TaNb5P6 (Amm2), (100) biaxial strain, ε = -1% | DFT-r2SCAN | atomic volume 15.7 Å³/atom